Calculated properties

- ordered Sn0.3125Ge0.0625Si0.625 (P2, no. 3): r²SCAN computed band gap 0.2 eV
- ZrHf2GeO8 (Pmm2, no. 25): GW (G₀W₀@PBE) computed band gap 2.4 eV
- Sr2NbSnO6 (P4/m): GGA-PBE computed band gap 0.0 eV
- ordered Hf0.5Zr0.5N (P4/mmm, no. 123), +0.8% (001) biaxial strain: GGA-PBE computed band gap 0.0 eV
- GaInO3 II, under uniaxial strain of +1.5% in the [0001] direction: HSE06@PBE computed band gap 3.1 eV; vs measured: unstrained GaInO3 (β-Ga2O3 type, C2/m): band gap 3.3 eV (approximate)
- BP, sheet: HSE computed band gap 1.4 eV
- Rb2GeS3 (C2/m, no. 12), +1.5% (001) biaxial strain: HSE06@PBE computed band gap 3.3 eV
- TiPbSr2O6 (I4/m, no. 87): HSEsol computed band gap 3.1 eV